Simulation summary

Q: What does MACE-MPA-0 (machine-learned potential) give for InTi2N (No. 166)?
A: The minimum optical phonon frequency ω_min at the Γ point (imaginary modes negative) is 86.59 1/cm.

Q: What does revTPSS give for MgNaN (Ama2)?
A: The volume is 17 Å3/atom.

Task: estimate the SevenNet-0 (machine-learned potential) result for PbThNa2SeS3 (No. 6).
Answer: formation energy -1.3 eV atom⁻¹

Task: estimate the rVV10 result for P2Se (No. 11).
Answer: volume 22 Å3/atom

Task: estimate the PBEsol+DMFT result for D019 SnFe3 (No. 194) (+2.4% (0001) biaxial strain).
Answer: maximum PM-phase persistent d-shell moment 1.973 μB and largest unscreened (instantaneous) d-shell local moment 2.430 μB

Task: estimate the r2SCAN result for SrBaAsSbO6 (No. 8) (remark: without LO-TO splitting).
Answer: top zone-centre optical mode 692 1/cm

Task: estimate the r2SCAN result for Sc6WO12 (R-3).
Answer: static dielectric constant ε0 30

Task: estimate the SevenNet-0 (machine-learned potential) result for Ni2Mn (No. 12) (remark: not the ground state).
Answer: arithmetic mean of the Voigt and Reuss shear moduli 45.01 GPa, aggregate Young's modulus Y (VRH) 122.8 GPa, Poisson's ratio (Hill) 0.364, polycrystalline longitudinal sound velocity 5.053 km/s, vt (polycrystal) 2.335 km/s and Debye characteristic temperature from elastic data 346.4 K